WGe2SiO8 (space group P3) by rev-vdW-DF2 -> E_f -1.97 eV/atom
TiCoSi (space group P-62m), -1.5% (0001) biaxial strain by GGA-PBEsol -> cell length a 5.875 Å, c 3.739 Å, theoretical density 6.013 g/cm3, mean nearest-neighbor separation 2.375 Å, min. Co–1NN distance 2.276 Å, longest Co bond length in the first coordination shell 2.917 Å
NbVO4 (space group I4_1md) by PET-OMat-S (machine-learned potential) -> atomic volume 11.6 Å^3/atom
ordered Cs0.5Na0.5F (space group R-3m), +1% (0001) biaxial strain by revPBE -> electron effective mass m* 0.47 m₀
GdSeO3Cl (space group Pnma) by PBE+U -> E_f -2.46 eV/atom
Ag2CuIn (space group P3m1), +1.5% biaxial strain in the (0001) plane by GGA-PBEsol -> cell length a 3.020 Å, c 17.42 Å, theoretical density 9.511 g/cm3, mean nearest-neighbor separation 2.724 Å, min. Cu–1NN distance 2.467 Å, longest Cu bond length in the first coordination shell 3.020 Å
ordered Cd0.75Hg0.25Te0.5Se0.5 (space group Pm) by WC (remark: doubtful: it includes the strain energy of another functional's geometry) -> E_f -0.37 eV/atom
GaYN2 (space group R3m) by GGA-PBEsol (remark: without LO-TO splitting) -> highest-frequency Γ mode without LO–TO splitting 644 cm-1
HfVO4 (space group P4/mmm) by GGA-PBEsol -> atomic volume 9.6 Å^3/atom
VWSi4 (space group C2/m), +1% uniaxial strain along [010] by SevenNet-0 (machine-learned potential) -> atomic volume 13.3 Å^3/atom
Ta2WGe6 (space group C222), -3% strain applied along the [100] axis by MACE-MPA-0 (machine-learned potential) -> strain energy per atom 13.53 meV per atom, axial stress under uniaxial loading (tensile positive) -9.358 GPa
LiCuAl2 (space group P-3m1) by GGA-PBEsol -> atomic volume 18.6 Å^3/atom